Computed values

| Crystal | Space group | Case | Functional | Result |
|---|---|---|---|---|
| AuAg12Sn6 | R-3 | neutral Ag interstitial, 38-atom cell | PBEsol | electronic density of states near the Fermi level (within about 0.4 eV) 0.300 states/eV per atom |
| ScCu₄Al | F4̄3m | - | HSE06 | electronic density of states near the Fermi level (within about 0.4 eV) 0.209 states/eV per atom |
| PdNb2Se3S3 | Cm | - | rVV10 | electronic density of states near the Fermi level (within about 0.4 eV) 0.209 states/eV per atom; E_mix (ref. PdNb₂S₆ and PdNb₂Se₆, both C2/m) -3.694 meV per atom |
| Yb₅Au₃ | I4/mcm | neutral native Au interstitial (Auᵢ), 32 atoms/cell | PBEsol | electronic density of states near the Fermi level (within about 0.4 eV) 6.124 states/eV per atom |
| Hf2AgCu | P4mm | - | HSE03 | electronic density of states near the Fermi level (within about 0.4 eV) 0.443 states/eV per atom |
| Ti₄Mo₄C₃N₅ | P3m1 | - | HSE12s | electronic density of states near the Fermi level (within about 0.4 eV) 0.373 states/eV per atom |
| Pd₇Au₂ | P3̄1m | - | HSE03 | electronic density of states near the Fermi level (within about 0.4 eV) 1.106 states/eV per atom |
| HfZrAsP | P6₃mc | Ti substitutional on Zr (Ti_Zr), substituted fraction x = 1/8 | HISS | electronic density of states near the Fermi level (within about 0.4 eV) 0.211 states/eV per atom |
| SrNiGe3 | I4mm | - | r²SCAN-L | electronic density of states near the Fermi level (within about 0.4 eV) 0.345 states/eV per atom |
| infinite-layer SrCuO₂ | - | - | r²SCAN-L | electronic density of states near the Fermi level (within about 0.4 eV) 0.187 states/eV per atom |
| SrCaCu₂P₂ | P3̄m1 | neutral Ca-site vacancy (V_Ca), 24 atoms/cell | r²SCAN-L | electronic density of states near the Fermi level (within about 0.4 eV) 0.223 states/eV per atom |
| NiCu₂Zn₃ | P4/mmm | - | LDA (VWN) | electronic density of states near the Fermi level (within about 0.4 eV) 0.344 states/eV per atom |
| Ti6PdSn | Pm-3 | neutral Sn vacancy, 32-atom cell | LDA | electronic density of states near the Fermi level (within about 0.4 eV) 1.394 states/eV per atom |
| Ti₅Ga₂Sn | Fmmm | - | AM05 | electronic density of states near the Fermi level (within about 0.4 eV) 1.274 states/eV per atom |
| La5Ru2Zn | Fmmm | Hf substituting for La (3-fold site), 1 in 20 | MS-PBEl | electronic density of states near the Fermi level (within about 0.4 eV) 0.919 states/eV per atom |
| Cr₃Ni₅ | Cmmm | neutral Ni-site vacancy (V_Ni) (site 1 of 3), 32 atoms/cell | HLE17 | electronic density of states near the Fermi level (within about 0.4 eV) 1.147 states/eV per atom; spin polarization around the Fermi energy 49.88 %; net μ_spin per cell 50.86 Bohr magnetons; largest local spin magnetic moment μ_spin 3.904 Bohr magnetons |